First-principles data

Si0.5Ge0.5(100)-(2×1), with one H on each dimer atom, after replacing 0.8 H per nm² by F, 1.23 nm² cell; r2SCAN+rVV10 (remark: from a provisional projection; one random arrangement of the alloy); mean F-Si ICOHP for added F bonded to 1 Si -7.96 eV; average F–Si ICOBI of added F atoms coordinated to 1 Si 0.65
initially bare β-Si3N4(10-10), after replacing 6.0 N per nm² by 3 F each, 1.32 nm² cell; r2SCAN+rVV10 (remark: a rebuilt layer, which a real surface needn't reach; from a provisional projection); mean F-Si ICOHP for added F bonded to 1 Si -9.18 eV; average F–Si ICOBI of added F atoms coordinated to 1 Si 0.69
bare buckled-dimer Si(100), p(2×2) cell, following HF adsorption to 5.1 × 10¹⁴ molecules cm⁻², 1.18 nm² cell; r2SCAN+rVV10 (remark: a rebuilt layer, which a real surface needn't reach; from a provisional projection); mean F-Si ICOHP for added F bonded to 1 Si -8.31 eV; average F–Si ICOBI of added F atoms coordinated to 1 Si 0.67
4H-SiC(0001), with one H on each top Si atom, after adsorbing 2.0 HF per nm², 0.98 nm² cell; r2SCAN+rVV10 (remark: a rebuilt layer, which a real surface needn't reach; from a provisional projection; on the hexagonally stacked one of this polytype's two terraces); mean F-Si ICOHP for added F bonded to 1 Si -8.59 eV; average F–Si ICOBI of added F atoms coordinated to 1 Si 0.65